HSE06+D3(BJ) predicts that Ga2Al2Te5S (Cm) has a hole effective mass (harmonic mean over directions) of 0.374 m₀, a polycrystalline shear modulus in the Voigt-Reuss-Hill approximation of 20.05 GPa, a Hill-averaged Young's modulus of 51.29 GPa and a VRH Poisson's ratio of 0.279. N12 predicts that Mg4ZnCdO6 (C2/m) has a hole effective mass (harmonic mean over directions) of 1.116 m₀.